Calculated properties

Formula, Space group, Theory, Remark, Result, observed
cubic LiMgHg2, #225, r2SCAN, -, bulk resistivity at room temperature 9.2 μΩ-cm, -
orthorhombic K2Al2Si3O10, #43, r2SCAN, -, frequency of the strongest IR mode between 770 and 1250 cm⁻¹ 957 cm^-1; strongest IR line intensity at 770–1250 cm⁻¹ normalized to the sum over the entire spectrum 14 %; IR intensity of the strongest mode between 770 and 1250 cm⁻¹ 1426 km/mol per formula unit; integrated infrared intensity per unit volume over the 770–1250 cm⁻¹ region 25.28 km/mol per Å³, -
orthorhombic TlPb2SbTe4, #65, r2SCAN+rVV10, -, mass density 7.70 g cm⁻³; ΔE vs. competing phases 3 meV/atom; atomization energy per atom 3.03 eV atom⁻¹, -
tetragonal YbRu2P2, #139, r2SCAN, -, net magnetic moment μ 0.00 μB/atom, -
ScAl3, I4/mmm, linear response in r2SCAN, -, λ 0.30, -
cubic RbB6, #221, r2SCAN, -, slope of wavenumber versus pressure for the highest mode at the Brillouin zone centre 12.01 cm⁻¹ per GPa; −∂ln ω/∂ln V of the highest-frequency phonon at Γ 1.44; pressure slope dν/dP of the highest-wavenumber Raman band 12.01 cm⁻¹ per GPa; γ_min for Γ-point modes with ω > 50 cm⁻¹ -0.02; bulk modulus K under hydrostatic loading 139 GPa; frequency of the highest optical mode at q = 0 neglecting LO–TO splitting 1156 cm^-1, -
cubic BeB, #198, r2SCAN, -, mass density 2.34 g cm⁻³; atomization energy per atom 4.24 eV atom⁻¹; DOS at the Fermi level 0.214 per eV per atom, -
HgIBr, Cmc21, r2SCAN+rVV10, -, net magnetic moment μ 0.00 μB/atom, -
trigonal Ag3Ir(CN)6, #162, "r2SCAN, of the electrons alone, at long wavelengths", -, real part of the refractive index 1.798; optical birefringence 0.170, -
orthorhombic GaCl, #63, r2SCAN, -, formation enthalpy -0.75 eV atom⁻¹, -
rutile SnO2, P42/mnm, an optimally tuned hybrid (PBE-based), -, optimally tuned αSR 25.4 %; WF spread Ω for the orbital used to tune the hybrid 0.87 Å², -
hexagonal NdNiSb, #194, r2SCAN+rVV10, 4f moments left out, net magnetic moment μ 0.00 μB/atom, -
hexagonal Ca3TlN, #194, r2SCAN+rVV10, -, volume per atom 25.2 Å³/atom, -
tetragonal YAgS2, #109, r2SCAN, -, "optical permittivity ε_opt 6.84; lowest optic-mode frequency ω_opt,min 7 cm^-1; frequency of the highest optical mode at the Γ point (LO–TO splitting included) 345 cm^-1; in-phase vibration frequency of Ag and its periodic replicas 47 cm^-1", -
hexagonal SrZnSi, #194, "r2SCAN, from the optical spectrum", -, Drude plasma energy ħω_p 1.77 eV, -
tetragonal CeRuSi, #129, r2SCAN, -, mass density 7.31 g cm⁻³; ΔE vs. competing phases 9 meV/atom; atomization energy per atom 5.81 eV atom⁻¹; DOS at the Fermi level 1.00 per eV per atom, -
anti-K2NiF4-type Sr4Sb2O, -, r2SCAN+rVV10, -, formation enthalpy -1.84 eV atom⁻¹, -
orthorhombic AuCl, #67, r2SCAN+rVV10, -, mass density 7.94 g cm⁻³; ΔE vs. competing phases 20 meV/atom; atomization energy per atom 2.86 eV atom⁻¹, "AuCl (I41/amd): density = 7.8 g/cm³ (293 K, pycnometry), cohesive energy = 526 kJ/mol (heats of formation)"
GaAlSb2, P-4m2, "PBEsol, at 300 K with vibrations", -, vibrationally corrected PBEsol equilibrium volume at 300 K 29.04 Å³/atom, -
hexagonal Y3BN3F3, #176, r2SCAN, -, net magnetic moment μ 0.00 μB/atom, -
Ge4Te3I2, Cm, r2SCAN+rVV10, -, calculated energy band gap 1.03 eV, -
rhombohedral BaSnTe2, #166, r2SCAN+rVV10, -, calculated direct band gap 1.53 eV, -
Zn3BeTe4, P-43m, r2SCAN+rVV10 with independent particles and r2SCAN+rVV10's gap, -, independent-particle electronic dielectric constant 7.86; polarization anisotropy of the absorption onset 0.00 eV, -
orthorhombic Cs2ZnTe2, #72, r2SCAN+rVV10, -, mass density 4.65 g cm⁻³; ΔE vs. competing phases -49 meV/atom; atomization energy per atom 2.73 eV atom⁻¹, -